Simulation summary

Crystal & Symmetry & System & Functional & Remark & Result \\
\hline
outward diffusion of N at the Mo(111) surface & - & the most weakly bound atom of an adsorbed layer of 9.7 N atoms/nm² (5 per cell), with the others left on the surface, from its most stable site 2.15 to 4.3 Å deep to that up to 2.15 Å deep & BEEF-vdW on rescaled rev-vdW-DF2 geometries & not checked against measurements; the layer reconstructs the surface, and other reconstructions may be lower; a whole plane shifted sideways, so it may depend on the slab's size; the saddle leads to a state with another adatom moved & overall ΔE‡ (no ZPE correction) 0.88 eV \\
θ-TaN(0001) capped by a complete NH layer in place of the next N plane & - & reaction N-Ta(NMe2)4* + N → N-Ta(NMe2)3(NMeCH2)* + NH (hydrogen abstraction by a radical; following N-H* + Ta(NMe2)5 → N-Ta(NMe2)4* + HNMe2; the grafted Ta is bonded to one N of the surface), in-plane supercell area 0.89 nm² & transition-state theory on rev-vdW-DF2//r²SCAN+rVV10 & not checked against measurements; its electronic state is in doubt & log10 of the rate in s⁻¹ per unoccupied site for gas-phase reactant at 1 Torr crossing the barrier at 100 °C 4.3; log10 of the rate in s⁻¹ per unoccupied site for gas-phase reactant at 1 Torr crossing the barrier at 200 °C 4.4; log10 of the rate in s⁻¹ per unoccupied site for gas-phase reactant at 1 Torr crossing the barrier at 300 °C 4.5; log10 of the rate in s⁻¹ per unoccupied site for gas-phase reactant at 1 Torr crossing the barrier at 400 °C 4.6; lg(k/s⁻¹), adsorbed state → TS, at 100 °C 6.6; lg(k/s⁻¹), adsorbed state → TS, at 200 °C 7.9 \\
Sc(MeCp)3 adsorbed on α-cristobalite SiO2(101) with 4.9 single silanols per nm² & - & coverage 0.61 per nm², intact & r²SCAN+rVV10 & partly dissociated, with a bond stretched by over 18% & largest change in d(Sc–C) from the free to the adsorbed molecule 1.369 Å; maximum adsorption-induced C–C bond length change -0.023 Å \\
GaAl7N8 & Cm & rhenium substituting for gallium (ReGa), alloy with an ordered atomic arrangement & DFT-r2SCAN & - & net atomic charge of Re from Bader analysis, defect charge state +4 2.40 e; net atomic charge of Re from Bader analysis, defect charge state +3 2.19 e; net atomic charge of Re from Bader analysis, defect charge state +2 1.95 e; net atomic charge of Re from Bader analysis, defect charge state +1 1.62 e; net atomic charge of Re from Bader analysis, defect charge state 0 1.23 e; net atomic charge of Re from Bader analysis, defect charge state -1 0.90 e \\
hydrogen-terminated germanium (110) with one Ge-H bond per top-layer atom & - & etch step (*Ge)(*GeH)2GeCl + Cl2(g) → (*Ge)(*GeH)GeCl2 + *GeHCl (Cl2 breaking the Ge-Ge chain bond), A_cell = 1.36 nm² & HSE06-D3(BJ)//r²SCAN+rVV10 & not checked against measurements & ΔEr for the best of the sites examined (separated reactants to product) -1.21 eV \\
tungstenite (tungsten disulfide) & P63/mmc & yttrium substituting for tungsten (YW) & DFT-HSE06 & - & d_min(Y–S), q = -3 2.56 Å; Y dopant offset from the lattice site at q = -3 0.01 Å \\
fluorinated monoclinic ZrO2(001), with 7.5 bridging F per nm², after replacing 3.7 O per nm² by 2 F each & - & reaction O(surface) + 2 HF(g) → 2 F(surface) + H2O(g), 1.07 nm² cell & RPA@PBEsol//r²SCAN+rVV10 & not checked against measurements & mean reaction energy between zero coverage and this coverage -1.46 eV \\
HZO & Cmmm & silver substituting for hafnium (AgHf) & G0W0 from r²SCAN + r²SCAN relaxation energies & less sure for a partly filled d or f shell; the host's gap may be too narrow; not converged with the cell's size; not checked against measurements & (1+/0) charge transition level above the VBM 0.90 eV; (2-/3-) charge transition level above the VBM 2.77 eV \\